Calculations on orthorhombic HfO$_8$SiTi$_2$ [Cmm2, #35] with HLE17 yield a theoretical bandgap energy of 2.0 eV.